DFT results

According to MACE-MPA-0 (machine-learned potential), AlInGa6N8 in P1, #1 has a volume of 12.0 Å³ per atom. According to PBEsol, the (11-20) surface of TiNbCN in R3m (6.1 Å film) has a mean distance to the nearest neighbour of 2.040 Å, a distance between the film's outermost nuclei of 4.649 Å and a shortest distance between two atoms of 1.960 Å.